First-principles data

formula  case  theory  remark  internuclear distance r between the attacked lanthanum and the leaving oxygen [Å]  La(attacked)–H(attacking, from the molecule) distance [Å]  distance between the molecule's attacking and transferred hydrogen atoms [Å]  O(leaving)–H(transferred) distance [Å]
amorphous LaAlO3  reaction La-O + H2 → La-H + H-O of one molecule with one La-O bond, at one 2.64 Å bond picked as typical, with the attacked La bonded to 7 O, and the leaving O to 2 Al and 1 La at angles of 92° and 113° to the bond, in the product  r2SCAN+rVV10  a learned potential made the glass; other bonds change too; the attacked bond doesn't fully break  3.02  2.41  3.90  0.98